Calculated properties

Within HSE06 hybrid DFT, Ga4Fe4Y3 (space group I-43m, no. 217) is found to have a calculated electronic band gap of 0.00 eV. MnCo2Ni12 (space group C2/m) was studied in BLYP, where its calculated electronic band gap equals 0.00 eV. Within HISS, a freestanding sheet of Ga2Se3 (gallium(III) selenide) (space group C2/m, no. 12) (2-layer-thick film) is found to have a calculated electronic band gap of 2.35 eV. When bulk Ga2Se3 (β, Cc) is measured, the band gap is 2.04 eV (77 K, indirect, electroabsorption). A (100)-oriented surface of Mo8Ti (space group C2/m, no. 12) (d_slab = 6.0 Å) was studied in PBEsol+DMFT, where its calculated electronic band gap equals 0.00 eV. Within HISS, ordered SiSe0.25S0.75 (space group C2, no. 5) is found to have a calculated electronic band gap of 1.15 eV. Ag4Ni5CoRh2 (space group P1, no. 1) was studied in HSE06 hybrid DFT, where its calculated electronic band gap equals 0.00 eV. A (111) surface slab of RhSr2 (film thickness ~8 Å) was studied in DFT (PBEsol), where its calculated electronic band gap equals 0.00 eV. Within r²SCAN+D3(BJ), a sheet of BiTeSe4 (space group P-1) (3 layers) is found to have a calculated electronic band gap of 0.00 eV. Within HSE06 hybrid DFT, Cs2U2O6BrCl (space group Pm) is found to have a calculated electronic band gap of 3.72 eV. Al3CoRu2 (space group P4/nmm, no. 129) was studied in HISS, where its calculated electronic band gap equals 0.00 eV. Within DFT (PBEsol), a (100)-oriented surface of InLaOSe2 (space group P4/nmm, no. 129) (d_slab = 4.1 Å) is found to have a calculated electronic band gap of 1.69 eV. Within r²SCAN+SOC, a (10-10)-oriented surface of Nb2ZrCN2 (space group P-3m1, no. 164) (d_slab = 8.2 Å) is found to have a calculated electronic band gap of 0.00 eV. Ga4Ti2Sc (space group I4/mmm, no. 139) was studied in DFT-LDA, where its calculated electronic band gap equals 0.00 eV. A (001)-oriented surface of AlLaGe2 (space group Cmcm, no. 63) (d_slab = 11.8 Å) was studied in DFT-LDA, where its calculated electronic band gap equals 0.00 eV. Within PBEsol+DMFT, PdCuCo6 (space group Pmm2, no. 25) is found to have a calculated electronic band gap of 0.00 eV. Within HSEsol, Be6Hg2Mg3ZnTe12 (space group Cm) is found to have a calculated electronic band gap of 1.58 eV.